Within PET-MAD-S 1.6 (machine-learned potential), Nb3Si in Pm-3m, #221 is found to have a formation energy of -0.29 eV per atom.